Simulation summary

Q: What does SevenNet-l3i5 (machine-learned potential) give for BrCrI2 (Cmcm, orthorhombic) (remark: not the ground state; doubtful: it includes the strain energy of another functional's geometry)?
A: The energy relative to the Ama2 structure is -18.69 meV/atom.

Task: estimate the SCAN result for IrTaTi2 (P42/mmc, tetragonal) (remark: doubtful: it includes the strain energy of another functional's geometry).
Answer: energy relative to the Ama2 structure 2.52 meV/atom

Q: What does DFT-LDA give for chalcopyrite silver thioaluminate?
A: The energy relative to the Ama2 structure is -94.92 meV/atom.